- tetragonal MgYNS (space group P4/mmm): LAK direction-averaged hole mass mh (harmonic mean) 0.413 m_0
- monoclinic Ca2ZrTiO6 (space group C2/m): r²SCAN (remark: doubtful: two programs disagree under PBEsol) direction-averaged hole mass mh (harmonic mean) 2.127 m_0
- monoclinic SrAsPN4 (space group Cc): GGA-PBEsol direction-averaged hole mass mh (harmonic mean) 2.193 m_0, arithmetic mean of the Voigt and Reuss shear moduli 59.10 GPa, Young's modulus E in the Hill approximation 147.8 GPa, ν (Hill average) 0.251, vL (polycrystal) 6.300 km/s
- rhombohedral Sr3Bi2S4Te2 (space group R-3m): rVV10 direction-averaged hole mass mh (harmonic mean) 0.732 m_0, arithmetic mean of the Voigt and Reuss shear moduli 23.75 GPa, Young's modulus E in the Hill approximation 59.56 GPa, elastic tensor component C11 81.77 GPa, elastic tensor component C12 23.41 GPa
- orthorhombic SnGeSi4 (space group Imm2): mBJ direction-averaged hole mass mh (harmonic mean) 0.205 m_0
- monoclinic As4Se3SCl4 (space group Cm): rSCAN direction-averaged hole mass mh (harmonic mean) 1.481 m_0
- cubic Ca3PBr3 (space group Pm-3m): LDA direction-averaged hole mass mh (harmonic mean) 0.333 m_0, arithmetic mean of the Voigt and Reuss shear moduli 27.76 GPa, Young's modulus E in the Hill approximation 69.72 GPa, elastic tensor component C11 116.1 GPa, elastic tensor component C12 13.32 GPa
- MgGa2PbN4 (space group I-42m): GLLB-SC direction-averaged hole mass mh (harmonic mean) 0.396 m_0
- monoclinic BaCa2I5Br (space group Cm): r²SCAN+D4 (remark: doubtful) direction-averaged hole mass mh (harmonic mean) 1.525 m_0
- trigonal GaSnIO6 (space group P312): LDA direction-averaged hole mass mh (harmonic mean) 0.486 m_0
- In3Ga2AlN6 (space group P3m1): r²SCAN direction-averaged hole mass mh (harmonic mean) 0.375 m_0
- monoclinic Hf4Se7S (space group Cm): r²SCAN+rVV10 direction-averaged hole mass mh (harmonic mean) 0.287 m_0
- trigonal Mg3STe2 (space group P-3m1): r²SCAN direction-averaged hole mass mh (harmonic mean) 0.377 m_0
- monoclinic CsGaSe2 (space group C2/c): r²SCAN+D3(BJ)-ATM direction-averaged hole mass mh (harmonic mean) 1.540 m_0
- tetragonal Ag2CaSnSe4 (space group I-42m): GGA-PBEsol (remark: doubtful) direction-averaged hole mass mh (harmonic mean) 0.281 m_0
- trigonal Ba2SrTi3O9 (space group P3m1): r²SCAN (remark: doubtful) direction-averaged hole mass mh (harmonic mean) 1.176 m_0
- LuScGe2O7 (space group C2): GGA-PBEsol (remark: doubtful) direction-averaged hole mass mh (harmonic mean) 2.417 m_0
- monoclinic ZrSnBr8 (space group P2): r²SCAN+D3(BJ)-ATM (remark: doubtful) direction-averaged hole mass mh (harmonic mean) 1.531 m_0
- orthorhombic MgHgS2 (space group Pmc21): AM05 direction-averaged hole mass mh (harmonic mean) 0.492 m_0
- Ba2CaV2O8 (space group R-3m): r²SCAN+D3(BJ) (remark: doubtful) direction-averaged hole mass mh (harmonic mean) 3.116 m_0
- trigonal CsZnBiBr6 (space group P312): GGA-PBEsol (remark: doubtful: two programs disagree under PBEsol) direction-averaged hole mass mh (harmonic mean) 5.806 m_0
- tetragonal MgAg2SiTe4 (space group I-4): GGA-PBEsol direction-averaged hole mass mh (harmonic mean) 0.250 m_0, arithmetic mean of the Voigt and Reuss shear moduli 14.12 GPa, Young's modulus E in the Hill approximation 38.44 GPa, elastic tensor component C11 58.22 GPa, elastic tensor component C12 39.08 GPa
- tetragonal LiGaSe2 (space group I-42d): r²SCAN direction-averaged hole mass mh (harmonic mean) 0.489 m_0, maximum phonon frequency at Γ (simulation cell) 339.8 cm-1
- NaLuAs2O7 (space group C2): WC (remark: doubtful) direction-averaged hole mass mh (harmonic mean) 3.760 m_0